As measured, CaBr2 (Pnnm) has a formation enthalpy of -682.8 kJ/mol. We ran PBE+D3 on calcium bromide (Fm3̄m, #225) and found that its E_form is -2.27 eV atom⁻¹.